Calculated properties

atomic hydrogen adsorbed on the Co–Si-terminated (110) surface of CoSi2, 1.2 H/nm², most stable site | rev-vdW-DF2 | vertical offset of H above the highest atoms of the clean substrate 0.98 Å | shortest H–Co distance 1.64 Å | shortest H–Si distance 1.68 Å | AIM atomic charge q_H -0.45 e
transition state for H diffusion into Si-terminated NiSi2(111), 2.0 × 10¹⁴ H atoms/cm², between the preferred adsorption site and the preferred site up to 2.58 Å below the surface | rev-vdW-DF2 | vertical offset of H above the highest atoms of the clean substrate -1.59 Å | shortest H–Si distance 1.64 Å | shortest H–Ni distance 1.92 Å | AIM atomic charge q_H -0.50 e
transition state for inward diffusion of H at IrAl(110) with mixed Al/Ir termination, most weakly bound H adatom at a coverage of 9.8 atoms/nm² (5 per cell), the rest remaining adsorbed, between its most stable surface site and its most stable subsurface site within 2.15 Å of the surface | rev-vdW-DF2 (remark: the saddle leads to a state with another adatom moved) | vertical offset of H above the highest atoms of the clean substrate -0.60 Å | shortest H–Ir distance 1.76 Å | shortest H–Al distance 1.91 Å | distance from H to its nearest H neighbor in the adlayer 3.06 Å | AIM atomic charge q_H -0.37 e
transition state for diffusion of H into the Si-terminated C54-TiSi2(111) surface, axes a < b < c, 1.5 H atoms/nm², between its most stable site on the surface and that up to 2.15 Å deep | rev-vdW-DF2 (remark: the clean surface is partly reconstructed) | vertical offset of H above the highest atoms of the clean substrate -1.19 Å | shortest H–Si distance 1.71 Å | shortest H–Ti distance 1.81 Å | AIM atomic charge q_H -0.63 e